First-principles data

Ru(0001) with one hcp-bound O atom per four top-layer Ru atoms (2×2 periodicity), surface Ru atom (bonded to 9 Ru, and to Si of the adsorbate; 1.2 Å below the adsorbate-free surface's top heavy atom) beside intact adsorbed SiH2, adsorbed at an areal density of 0.99/nm² by PBEsol ΔSCF on r²SCAN+rVV10 geometries (remark: its lab check passed, but had no case like this; a bond of the surface opens) → Ru 3d5/2 core-level binding energy relative to E_F (calibrated against one experimental peak) 279.66 eV, Ru 3d5/2 BE shift from the substrate signal -0.34 eV